Simulation summary

Q: What does HSE06@PBE give for Ga2PSb (space group P-4m2) (P-4m2 order with 17% unlike pairs)?
A: The theoretical E<sub>g</sub> (direct) is 0.750 eV.

Task: estimate the GGA-PBEsol result for Ti<sub>4</sub>CN<sub>3</sub> (space group #166) ((0001)-plane biaxial strain: -1.5%).
Answer: strain component in the direction normal to (0001) 0.940 %

Q: What does PBE+D3(BJ) give for SnZrTe<sub>4</sub> (space group #156) ((0001)-plane biaxial strain: +1.6%)?
A: The cell volume per atom is 30.9 A^3/atom.

Q: What does MACE-MPA-0 (machine-learned potential) give for InCaRbP<sub>2</sub> (space group #115) (+2.4% (001) biaxial strain, out-of-plane dimension fixed)?
A: The lowest optical phonon frequency at Γ (imaginary shown as negative) is 37.53 cm-1.

Task: estimate the GGA-PBEsol result for barium aluminum tantalate (space group #225).
Answer: m<sub>e</sub>* 0.84 m₀

Task: estimate the GGA-PBEsol result for a sheet of CdZnF4.
Answer: conduction band minimum below the vacuum level 4.80 eV

Q: What does LDA give for FeBN2 (space group P-3m1) (at 2 GPa)?
A: The cell volume per atom is 9.1 A^3/atom.

Q: What does GGA-PBEsol give for ordered CoP<sub>0.5</sub>As<sub>0.5</sub> (space group #26) ((001)-plane biaxial strain: -2.4%) (remark: doubtful)?
A: The E(ε) − E(0) is 13.87 meV atom⁻¹.